r2SCAN meta-GGA gives a (110)-oriented surface of NaBaAgSiO4 (space group P212121) (on: anion) a CO adsorption energy at an anion site of -1.33 eV.